Calculated properties

TlLuO2 (#166) by DFT-r2SCAN -> atomic volume 16.1 Å^3/atom
Cu2Si2S5 (#36) by DFT-HSE06 -> computed Eg 2.66 eV